DFT results

* aqueous Ge-Si scission with HF<sub>2</sub>⁻ as the etching species (GeH<sub>2</sub>F-SiH<sub>3</sub> cluster for SiGe), 1 M etchant, 3 more waters treated explicitly, associative channel: PBE0-D3(BJ)/SMD//B3LYP-D4 (remark: this method missed its lab check; no saddle was found, so a constrained structure stands in for it) ΔG‡(TS1) vs. separated reactants (Ge–F formation + H transfer, 25 °C) 32.6 kJ/mol, ΔG(isolated reactants → transition state 2) for cleavage of the Ge–Si bond at 25 °C 152.9 kJ/mol
* the aqueous cleavage of the Ge-Si bond of Ge(OH)F2-SiH3 (a cluster model of SiGe) by HF2⁻, 3 further explicit waters, etchant at 1 mol/L, associative path: LC-ωPBE-D3(BJ)/SMD//B3LYP-D4 (remark: this method missed its lab check; no saddle was found, so a constrained structure stands in for it) ΔG of TS1 for Ge-F bond formation at 25 °C with respect to the separate reactants 32.1 kJ/mol
* aqueous-phase reaction of OH⁻ and N(CH<sub>3</sub>)<sub>4</sub>⁺ with the silicon cluster model SiF<sub>3</sub>-SiH<sub>3</sub> that breaks the Si–Si bond, microsolvated by 3 additional H2O, c(preassociated etchant) = 1 mol/L, associative path: PBE0-D3(BJ)/SMD//B3LYP-D4 (remark: this method missed its lab check; no saddle was found, so a constrained structure stands in for it) ΔG‡(TS1) vs. separated reactants (Si–O formation + H transfer, 25 °C) 35.0 kJ/mol
* the aqueous cleavage of the Si-N bond of SiF3-N(CH3)2 (a cluster model of SiCN) by F⁻, 3 further explicit waters, etchant at 1 mol/L, associative path: PBE0-D3(BJ)/SMD//B3LYP-D4 (remark: this method missed its lab check; in ωB97M-V/SMD it lies below a neighboring minimum, so is no barrier from that side) ΔG of TS1 for Si-F bond formation at 25 °C with respect to the separate reactants 42.1 kJ/mol, Gibbs free energy change ΔG on going from the separated reactants to the second TS (Si–O bond formation) at 25 °C 20.5 kJ/mol, Gibbs free energy change at 25 °C from the separated reactants to the third transition state (3 H transfers) 17.2 kJ/mol